DFT-r2SCAN predicts that HfZr3Se8 (Cmmm) has an E_f of -1.19 eV/atom.
PET-OMat-S+D3(BJ) (machine-learned potential) gives InTe (P63/mmc) an E_f of -0.29 eV/atom. Measurements on InTe (I4/mcm) find a formation enthalpy of -17.2 kcal/mol (298 K).
DFT-r2SCAN gives Al2BiLaO6 (R32, No. 155) (remark: doubtful: it includes the strain energy of another functional's geometry) an E_f of -2.98 eV/atom.
PET-OMAD-S (machine-learned potential) predicts that PbTaCSn (R3m, No. 160) (remark: doubtful: it includes the strain energy of another functional's geometry) has an E_f of 0.47 eV/atom.
SevenNet-l3i5 (machine-learned potential) predicts that TaRu2Al (P4/mmm) has an E_f of -0.66 eV/atom.
PET-OMat-S (machine-learned potential) gives ReNbSe3Te (P3m1, No. 156) (remark: doubtful: it includes the strain energy of another functional's geometry) an E_f of -0.36 eV/atom.
PET-MAD-S 1.6 (machine-learned potential) gives GeSb2S4 (R3m, No. 160) (remark: doubtful: it includes the strain energy of another functional's geometry) an E_f of -0.20 eV/atom.
rSCAN gives ZrTa2C3 (I4/mmm, No. 139) (remark: doubtful: it includes the strain energy of another functional's geometry) an E_f of -0.85 eV/atom.
PBE+D3(BJ) gives SnZrTe4 (P2/m, No. 10) an E_f of -0.46 eV/atom.
DFT-PBEsol gives Ni6SiTe2 (I4mm) an E_f of -0.33 eV/atom.
r2SCAN+D3(BJ) gives ordered GaTe0.5Se0.5 (P-6m2, No. 187) an E_f of -0.52 eV/atom.
DFT-PBEsol gives La2Ni2Ga3Al (Amm2) an E_f of -0.60 eV/atom.